| formula | case | method | remark | on-site force constant along the stiffest axis (all other atoms fixed) [eV/Å²] | second-largest eigenvalue of the single-atom Hessian (all other atoms frozen) [eV/Å²] | smallest eigenvalue of the on-site force-constant matrix with all other atoms held fixed [eV/Å²] |
|---|---|---|---|---|---|---|
| zincblende GaAs | complex of Ga-site B and Ga-site Cu, charge -1, Cs symmetry, atom: the defect's B, with 4 As as neighbours | r²SCAN | a nearby empty level may soften the modes too much | 10.2 | 8.78 | 8.56 |